Computed values

rhombohedral W5Mo2 (R-3m, no. 166) by EAM (force field) → Voigt–Reuss–Hill shear modulus 147.5 GPa, aggregate Young's modulus Y (VRH) 379.1 GPa, elastic stiffness c11 488.7 GPa, elastic stiffness c12 195.0 GPa, elastic stiffness c13 197.0 GPa, elastic stiffness c33 489.2 GPa
HfMn2Cu3 (P4/mmm) by DFT-PBEsol → calculated VBM–CBM gap 0.00 eV